Computed values

At the DFT-r2SCAN level, Mn2Ge (P4/nmm) shows a volume per atom of 14.7 Å^3/atom.
According to r2SCAN+DMFT at 600 K with no U on the anions, orthorhombic V2CaO5 (Pmmn) has a photon energy at which an insulator's DMFT absorption coefficient reaches 5 μm⁻¹ of 1.8 eV, a solar-weighted absorptance of the 200-nm-thick insulator film from dynamical mean-field theory of 47 %, an optical absorption coefficient α at λ = 633 nm (DMFT) of 5.8 per μm and a R(633 nm) from DMFT of 14 %.
According to DFT-PBEsol, cubic MoZr5N (Fd-3m) has a volume per atom of 18.0 Å^3/atom.
According to B3LYP, rhombohedral SrGe3Se4 (R3m) has a volume per atom of 30.6 Å^3/atom.
At the r2SCAN+rVV10 level, trigonal In7As5S3 (P3m1) shows a volume per atom of 26.9 Å^3/atom.
According to DFT-PBEsol, rhombohedral MgSi10C10(11-20) surface (R3m) has a workfunction of 5.12 eV.
According to DFT-HSE06, rhombohedral HfCaO3 (R-3) (temperature: 300) has a BTE-predicted c-direction phonon thermal conductivity κph at room temperature in HSE06 of 7.61 W m-1 K-1.
At the the bands' velocities (r2SCAN, with PBEsol's spin-orbit correction) level, orthorhombic Mo4Ta2C3N3 (Pmm2) (spin-orbit: if heavy) shows a r2SCAN plasma energy including any spin-orbit correction of 2.78 eV.
According to r2SCAN+U, triclinic Mo2V2O11 (P1) has a static relative permittivity of 35.5.
At the DFT-PBEsol level, CrB-type CaSi (Cmcm) shows a K0 of 57 GPa.
At the AMSET without the carriers' screening of phonons (r2SCAN's bands fitted to HSE06's, with spin-orbit coupling) level, sulvanite-type Cu3VTe4 (P-43m) (temperature: 600, bands: hse06, carriers: electrons, doping: 19) shows a S (AMSET, ne = 10¹⁹ cm⁻³, T = 600 K) of -531 μV K⁻¹, a peak n-type thermoelectric power factor S²σ at 600 K from AMSET of 50.7 μW/(cm K²), an n-type PF_max at 600 K (AMSET, best axis) of 50.7 μW/(cm K²), an n-type power factor anisotropy at 600 K (AMSET, best-axis peak over worst-axis value at the same doping) of 1.0 and a peak n-type ZT at 600 K with an assumed lattice thermal conductivity of 1.49.
According to Meep, on r2SCAN with the gap of HSE06, hexagonal Ba5Sb3 (P6_3/mcm) has an ER of the wire-grid polarizer (WGP) at 365 nm of 22.7 dB and a WGP transmission T (λ = 365 nm) of 66 %.
According to DFT-r2SCAN, cubic AlY3B (Pm-3m) has a volume per atom of 25.2 Å^3/atom.
At the DFT-r2SCAN level, rhombohedral Zr2BSe(10-14) surface (R-3m) shows a workfunction of 3.70 eV.
According to r2SCAN+rVV10, cubic Cu3Ge5P6(310) surface (I-43m) (remark: may be polar) has a surface energy σ of 1.01 J/m².
At the DFT-r2SCAN level, cuspidine-type Ga2Gd4O9 shows a volume per atom of 14.5 Å^3/atom.